First-principles data

r²SCAN-D4//ωB97X-D3(BJ) gives gaseous TeOF (name: fluorooxotellurium) (remark: this method's mean absolute error is over its lab check's limit) an adiabatic electron affinity of 1.80 eV.

HSE06 on r²SCAN geometries predicts that an O atom (bonded to 1 Ga and 3 Zn; 3.11 Å from the defect) at an O vacancy holding one H (charge +1; as H on metal; the missing O was bonded to 1 In, 1 Ga and 2 Zn; nearest metals Zn at 1.9 Å, Zn at 2.0 Å, Ga at 2.9 Å, Ga at 3.0 Å and In at 3.7 Å) in amorphous In-Ga-Zn-O (In:Ga:Zn = 4:2:3) (remark: such values missed their lab check; a learned potential made the glass; includes a lasting rearrangement of the glass) has a ¹⁷O quadrupole coupling C_Q (eQV_zz/h) of 5.11 MHz.

r2SCAN meta-GGA gives GaAs (F-43m) with Mg on 1.56% of the Ga sites (3.4×10²⁰ cm⁻³) (periodic array of neutral dopants, at the undoped r2SCAN lattice, no spin-orbit coupling) (remark: the same calculation in HSE06 missed its lab check) a calculated change in Eg with doping (host-like valence edge to host-like conduction edge) of 0.004 eV.

r²SCAN+rVV10 predicts that the reaction C2H2(g) → C2H2* (addition to dangling bonds; one C atom bonds to each site) at the two atoms of one dimer (bare Ge and bare Ge) on clean Si(001)-2×1 (2.36 nm² cell) (remark: not checked against measurements) has an adsorption energy of the reactant before it reacts (negative values mean binding) of -0.62 eV and a ΔE_rxn from the separated reactants to the product of -2.02 eV.